{"compound": "tetragonal Cr2Hf3N5(110) surface", "space_group": "No. 139", "system": "8.8 Å film", "method": "r2SCAN", "magnetic moment [μ_B/atom]": 0.65}